First-principles data

Task: estimate the r²SCAN+SOC result for Pt3Pd5 (space group R-3m).
Answer: DOS within ~0.4 eV of EF 1.478 states/eV per atom

Task: estimate the HSE06 hybrid DFT result for Pt3Al (space group Pm-3m).
Answer: DOS within ~0.4 eV of EF 0.482 states/eV per atom

Q: What does HSE06 hybrid DFT give for KNa2 (space group P63/mmc)?
A: The DOS within ~0.4 eV of EF is 0.504 states/eV per atom.

Task: estimate the vdW-DF3-opt2 result for Ti_Ta in Ta2CoAl3 (space group R-3m) (site fraction 1/8).
Answer: DOS within ~0.4 eV of EF 0.810 states/eV per atom